We ran rVV10 on O3 Sb2 in P21/c (biaxial ε_∥ = -3.6%, (010) plane) and found that its energy relative to the unstrained cell is 14.52 meV/atom and its mean in-plane stress, positive in tension is -3.805 GPa.

We ran r²SCAN on the strontium cadmium molybdenum oxide Sr2CdMoO6 in I4/m (remark: doubtful) and found that its hole mass (harmonic mean over directions) is 4.230 m_e.